Simulation summary

When the reaction cyclo[CH(CH(CH3)2)CH2CH2CH(CH3)CH2CH2]* → cyclo[C(CH(CH3)2)CH2CH2CH(CH3)CH2CH2]* + H* on Ru(10-15) is calculated with RPBE//rev-vdW-DF2 (remark: not checked against measurements), the reaction energy (each species adsorbed separately) is 0.16 eV.
We ran RPBE//rev-vdW-DF2 on the reaction CH3CH2C(O)CHCHCHCH* + O* → CH3CH2C(O)CHCHCCH* + OH* on the Mo(110) surface (remark: not checked against measurements) and found that its reaction energy (each species adsorbed separately) is 0.44 eV.